Simulation summary

Ge on Al's site next to a vacancy of Al in alpha-Al2O3 (R-3c) (charge -1, spin 1/2, about C1 symmetry, nucleus: Al with 6 O at 1.83 to 1.96 Å, 1.87 Å from the atom with the most spin) was studied in r2SCAN on HSE06 geometries (remark: the isotropic part lacks core polarization), where its ²⁷Al isotropic hyperfine coupling constant equals -22.7 MHz and its b(²⁷Al) = (A_∥ − A_iso)/2 equals 1.03 MHz.